Simulation summary

crystal  symmetry  method  remark  mean distance from Ga to its 6 nearest neighbours [Å]
rhombohedral ordered Al0.25Ga0.75H3  R-3m, No. 166  DFT (PBE)  doubtful  1.750
orthorhombic ordered Al0.5Ga0.5H3  Imma, No. 74  DFT (PBEsol)  -  1.731
orthorhombic Sc2InGaAl2N6  Amm2, No. 38  DFT (PBE)  -  2.199
ScAlGa  Imma  DFT (PBEsol)  -  2.637
orthorhombic Y3InGa3AlN8  C222, No. 21  DFT (PBEsol)  -  2.226
triclinic Hf4AgZnAlGa5  P-1, No. 2  DFT (PBEsol)  -  2.612
monoclinic ordered Sc0.5Ga0.5N  C2/m, No. 12  DFT (PBE)  -  2.188
monoclinic YScGa2N4  P2/m, No. 10  DFT-LDA  -  2.167